First-principles data

According to r2SCAN+SOC, a neutral tungsten vacancy (V$_{\mathrm{W}}$) (site 3 of 3) in orthorhombic W$_7$Mo$_5$ (Cmmm) (supercell size: 24 atoms, chemical potential limit: W-rich) has a defect formation enthalpy ΔH$_f$ of 3.44 eV. According to SevenNet-0 (machine-learned potential), neutral antisite silver on the nickel sublattice (Ag$_{\mathrm{Ni}}$) (next to 1 Ag, 7 Co, 3 Cu and 1 Ni) in monoclinic Co$_7$Ni$_2$AgCu$_2$ (Cm) (36-atom supercell, elemental reference states) has a defect formation enthalpy ΔH$_f$ of 0.76 eV. According to r2SCAN, a neutral tin vacancy (V$_{\mathrm{Sn}}$) in monoclinic Ba$_3$Zn$_2$Sn$_2$ (C2/m) (28-atom supercell, elemental reference states) has a defect formation enthalpy ΔH$_f$ of 1.77 eV. At the SOGGA level, neutral antisite iridium on the titanium sublattice (Ir$_{\mathrm{Ti}}$) in hexagonal Ti$_2$IrAl$_3$ (P6$_3$/mmc) (36-atom supercell, elemental reference states) shows a defect formation enthalpy ΔH$_f$ of -0.18 eV. At the HSE06 level, a neutral Zr vacancy in ScZrPd4Ga2 (P-6m2) (32-atom cell, from the pure elements) (remark: doubtful: it includes the strain energy of another functional's geometry) shows a defect formation enthalpy ΔH$_f$ of 3.57 eV. According to PBEsol, a neutral zinc vacancy (V$_{\mathrm{Zn}}$) in tetragonal Ti$_2$ZnGa (P4/mmm) (32-atom supercell, elemental reference states) has a defect formation enthalpy ΔH$_f$ of 2.04 eV. According to r2SCAN+D3(BJ), a neutral chlorine self-interstitial (Cl$_{\mathrm{i}}$) in monoclinic RbBeCl$_3$ (C2/m) (30-atom supercell, elemental reference states) (remark: doubtful: it includes the strain energy of another functional's geometry) has a defect formation enthalpy ΔH$_f$ of 0.86 eV. At the r2SCAN level, a neutral aluminum vacancy (V$_{\mathrm{Al}}$) (site 2 of 2) in trigonal ScAl$_5$N$_6$ (P31m) (36-atom supercell, elemental reference states) shows a defect formation enthalpy ΔH$_f$ of 9.75 eV. According to r2SCAN, a neutral indium vacancy (V$_{\mathrm{In}}$) (next to 4 As) in monoclinic In$_4$Ga$_2$PAs$_5$ (C2) (36-atom supercell, elemental reference states) has a defect formation enthalpy ΔH$_f$ of 3.62 eV. According to r2SCAN, neutral carbon in an interstitial position (C$_{\mathrm{i}}$) in rhombohedral Sc$_2$AuAl$_3$ (R-3m) (24-atom supercell, elemental reference states) has a defect formation enthalpy ΔH$_f$ of 1.25 eV. At the PBEsol level, a neutral manganese vacancy (V$_{\mathrm{Mn}}$) in hexagonal MnHgSe$_2$ (P6$_3$/mmc) (32-atom supercell, elemental reference states) shows a defect formation enthalpy ΔH$_f$ of 2.47 eV. According to HSE06, neutral hydrogen in an interstitial position (H$_{\mathrm{i}}$) in orthorhombic KGa (Pnma) (supercell size: 32 atoms, chemical potential limit: Ga-rich) (remark: doubtful: it includes the strain energy of another functional's geometry) has a defect formation enthalpy ΔH$_f$ of 0.01 eV.